Calculated properties

Task: estimate the DFT (r2SCAN) result for monoclinic CaGa$_{4}$O$_{7}$ (space group C2/c).
Answer: 1D u$_{rms}$(Ca) at 0 K 0.048 angstrom, 1D u$_{rms}$(Ga) at 0 K 0.038 angstrom and 1D u$_{rms}$(O) at 0 K 0.059 angstrom